First-principles data

Calculations on Ho-doped tetragonal (P42/nmc) Hf0.5Zr0.5O2 with Ho on 12.5% of cation sites and compensating vacancies on 3.12% of O sites (stress-free, one quasi-random Hf14Zr14Ho4O62 cell) with r2SCAN meta-GGA (remark: the same calculation in r2SCAN+rVV10 missed its lab check; the tetragonal cell is distorted, and is tetragonal only on average) yield an orientationally averaged static dielectric constant, clamped cell of 38.7, a minimum principal value of the static relative permittivity tensor at fixed strain of 24.8, an intermediate principal static dielectric constant at constant strain of 37.9 and a largest principal static dielectric constant at fixed strain of 53.4. Calculations on one impact of a neutral 25 eV Ar atom on silicon (100) (clean p(2×2) buckled-dimer starting surface, added fluorine coverage 8.5 nm⁻²) (incident along the normal, aimed at a point 0.1 Å from the highest Si atom, on a line that passes 0.78 Å from F 1.4 Å above the top and 0.10 Å from Si at the top, slab at 0 K, depths below the host's highest atom, negative above it) with r2SCAN molecular dynamics (remark: one trajectory, not a mean) yield a depth of the incident particle at 93.5 fs of -1.29 Å, a depth of the incident particle at 178.2 fs of -1.50 Å, a depth of the incident particle at 262.2 fs of -2.01 Å, a depth of the incident particle at 387.8 fs of -3.14 Å and a depth of the incident particle at 471.2 fs of -4.07 Å.